DFT results

crystal; system; functional; remark; O K-edge XANES peak height (absolute cross section, peak 1 of 5) [Mb]; X-ray absorption cross-section σ at the 2nd of 5 O K-edge peaks [Mb]; photoabsorption cross-section σ at the 3rd of 5 O K-edge peaks [Mb]; σ_peak (O K-edge, peak 4 of 5) [Mb]; σ_peak (O K-edge, peak 5 of 5) [Mb]
amorphous InGaZnO4; O atom (neighbours In at 2.05 Å (which has 5 O), In at 2.10 Å (5 O), In at 2.15 Å (5 O)), non-defective cell, melt-quench realization 4, spectrum broadened by 1 eV, photon energies calibrated using the experimental ZnO peak; r²SCAN with half a core hole; "not checked against measurements; a learned potential made the glass"; 1.10; 0.88; 0.80; 0.71; 0.51